Computed values

We ran r2SCAN on Mg-site Fe (FeMg) in MgZn₃Se₄ (P-43m) (alloy with ordered site occupancies) and found that its distance between Fe and its nearest neighbor Se in the +1 charge state is 2.43 angstrom, its Fe displacement from the ideal lattice site, charge state +1 is 0.00 angstrom, its distance between Fe and its nearest neighbor Se in the 0 charge state is 2.48 angstrom, its Fe displacement from the ideal lattice site, charge state 0 is 0.00 angstrom, its distance between Fe and its nearest neighbor Se in the -1 charge state is 2.44 angstrom and its Fe displacement from the ideal lattice site, charge state -1 is 0.00 angstrom.